DFT results

Hf2Nb2Ti3C7 (space group R-3m), B_C (next to 3 Hf and 3 Nb), 14.3% B; HSE12s; density of states N(E) averaged over approximately E_F ± 0.4 eV 0.179 states/eV per atom
Ti2Sn (space group P63/mmc), Cu substituting for Sn, 1 in 12; HSE06 hybrid DFT; density of states N(E) averaged over approximately E_F ± 0.4 eV 0.519 states/eV per atom
Co5PdCu2O2 (space group I4/mmm); PBEsol+SOC; density of states N(E) averaged over approximately E_F ± 0.4 eV 1.179 states/eV per atom; largest local spin magnetic moment μ_spin 1.301 Bohr magnetons; maximum absolute site-resolved orbital moment m_orb 0.119 Bohr magnetons
Mn6Pt2PdNi (space group P4mm); DFT (PBEsol) (remark: doubtful); density of states N(E) averaged over approximately E_F ± 0.4 eV 0.893 states/eV per atom; spin polarisation of the electronic states near the Fermi level 1.47 %; largest local spin magnetic moment μ_spin 3.770 Bohr magnetons
Sc7WSi16 (space group Cc), far pair; r2SCAN meta-GGA; density of states N(E) averaged over approximately E_F ± 0.4 eV 0.298 states/eV per atom; defect–defect interaction energy (negative if attractive) 0.038 eV
PdAg (space group P-6m2), neutral N interstitial, 36-atom cell; TM; density of states N(E) averaged over approximately E_F ± 0.4 eV 0.466 states/eV per atom
omega-phase Ti, Pb_Ti (14-fold site), 1 in 36; DFT-LDA (remark: doubtful: the average over energy may be far from the value at the Fermi level itself, and can even change the other way); density of states N(E) averaged over approximately E_F ± 0.4 eV 1.213 states/eV per atom
Ca2Pt3PdSi4 (space group C222), Sb_Si (site 2 of 3), 1 in 12; HSE06 hybrid DFT; density of states N(E) averaged over approximately E_F ± 0.4 eV 0.343 states/eV per atom
InAlAs2 (space group Amm2); HSEsol; density of states N(E) averaged over approximately E_F ± 0.4 eV 0.287 states/eV per atom
beta1-Cu3Al, Hg_Al, 1 in 8; DFT-LDA; density of states N(E) averaged over approximately E_F ± 0.4 eV 0.261 states/eV per atom
CaIr2SiGe (space group P4/nmm); SG4; density of states N(E) averaged over approximately E_F ± 0.4 eV 0.438 states/eV per atom
Pt5PdSe12 (space group C2/m); r2SCAN+rVV10+SOC; density of states N(E) averaged over approximately E_F ± 0.4 eV 0.207 states/eV per atom
Hf2Zr2VS10 (space group C2/m); HSE06+D3(BJ); density of states N(E) averaged over approximately E_F ± 0.4 eV 0.017 states/eV per atom; largest local spin magnetic moment μ_spin 1.115 Bohr magnetons
MgScRhPt (space group P-42m); HSE06 hybrid DFT; density of states N(E) averaged over approximately E_F ± 0.4 eV 0.271 states/eV per atom
ZrCuSiP (space group P4/nmm), neutral P_Si, 32-atom cell; r2SCAN meta-GGA (remark: doubtful); density of states N(E) averaged over approximately E_F ± 0.4 eV 0.196 states/eV per atom
MoSi7C8 (space group P3m1), In_Si (site 4 of 7), 14.3% In; GFN1-xTB (tight binding); density of states N(E) averaged over approximately E_F ± 0.4 eV 0.306 states/eV per atom
Pd2Ge (space group P31m), Li_Pd (11-fold site), 1 in 18; r2SCAN meta-GGA; density of states N(E) averaged over approximately E_F ± 0.4 eV 0.197 states/eV per atom
HfZrTaTe6 (space group Cm); r2SCAN+D3(BJ); density of states N(E) averaged over approximately E_F ± 0.4 eV 0.432 states/eV per atom
SnZrNb2S8 (space group P3m1), Al_Sn, 1 in 4; r2SCAN+D3(BJ); density of states N(E) averaged over approximately E_F ± 0.4 eV 0.410 states/eV per atom
TaMo3S4Te4 (space group Pm), I_Te (site 3 of 4), 1 in 8; HSE06 hybrid DFT; density of states N(E) averaged over approximately E_F ± 0.4 eV 0.176 states/eV per atom
TaCrB4 (space group P6/mmm), Cu_Cr, 1 in 4; DFT-LDA; density of states N(E) averaged over approximately E_F ± 0.4 eV 0.439 states/eV per atom; spin polarisation of the electronic states near the Fermi level 9.92 %; net spin magnetization integrated over the cell 1.687 Bohr magnetons; largest local spin magnetic moment μ_spin 0.536 Bohr magnetons
Ti2Ga (space group I4/mmm), neutral Ga_Ti, 27-atom cell; DFT (PBEsol); density of states N(E) averaged over approximately E_F ± 0.4 eV 0.846 states/eV per atom
IrPt (space group P4/nmm), neutral Pt vacancy, 32-atom cell; HSE06 hybrid DFT; density of states N(E) averaged over approximately E_F ± 0.4 eV 0.797 states/eV per atom
TiPt5P (space group P4/mmm), neutral Ti_i, 28-atom cell; r2SCAN meta-GGA; density of states N(E) averaged over approximately E_F ± 0.4 eV 0.798 states/eV per atom
Y6ZnTe2 (space group P-62m); SCAN+rVV10; density of states N(E) averaged over approximately E_F ± 0.4 eV 1.172 states/eV per atom
InFeF3 (space group Pm-3m), Rh_Fe, 1 in 7; BEEF-vdW (remark: doubtful); density of states N(E) averaged over approximately E_F ± 0.4 eV 0.321 states/eV per atom; spin polarisation of the electronic states near the Fermi level -96.14 %; net spin magnetization integrated over the cell 22.99 Bohr magnetons; largest local spin magnetic moment μ_spin 3.767 Bohr magnetons
Zr3Ti2Pt3 (space group P63/mcm), neutral Ti vacancy, 32-atom cell; DFT (PBEsol); density of states N(E) averaged over approximately E_F ± 0.4 eV 1.045 states/eV per atom
Mg3Ru3Ga2B (space group P-62m), neutral Mg_Ru, 27-atom cell; HSE03; density of states N(E) averaged over approximately E_F ± 0.4 eV 0.263 states/eV per atom
Ta2PdSe6 (space group C2/m), Hf_Ta, 1 in 6; HSEsol; density of states N(E) averaged over approximately E_F ± 0.4 eV 0.131 states/eV per atom
TiMo3 (space group Cmmm), neutral Ti_Mo (next to 6 Mo and 2 Ti), 36-atom cell; vdW-DF3-opt2 (remark: doubtful: the average over energy may be far from the value at the Fermi level itself, and can even change the other way); density of states N(E) averaged over approximately E_F ± 0.4 eV 0.908 states/eV per atom
Fe7B3 (space group P63mc), C substituting for B, 1 in 12; HSE06 hybrid DFT; density of states N(E) averaged over approximately E_F ± 0.4 eV 0.250 states/eV per atom; spin polarisation of the electronic states near the Fermi level -35.08 %; net spin magnetization integrated over the cell 68.41 Bohr magnetons; largest local spin magnetic moment μ_spin 2.763 Bohr magnetons
Ru4Rh3Co5 (space group P3m1); DFT (PBEsol); density of states N(E) averaged over approximately E_F ± 0.4 eV 1.192 states/eV per atom; spin polarisation of the electronic states near the Fermi level -0.70 %; largest local spin magnetic moment μ_spin 1.729 Bohr magnetons